compound	symmetry	system	functional	remark	substitutional energy [eV]
TaLaBa₂O₆	R3̄	magnesium atom occupying a tantalum lattice site, 1 in 4	DFT-PBEsol	-	9.1
Y₃SbO₇	Cmcm	hafnium atom occupying an yttrium lattice site (8-fold site), 1 in 12	DFT-PBEsol	doubtful: two programs disagree under PBEsol	2.1